First-principles data

Compound  Theory  Mean Fermi velocity [10⁵ m/s]  Shear modulus (Hill average) [GPa]  Young's modulus (Hill average) [GPa]  Elastic constant C11 [GPa]  Elastic constant C12 [GPa]  Elastic constant C44 [GPa]
CsCl-type MnV  LDA  5.462  130.3  338.8  558.8  143.7  94.55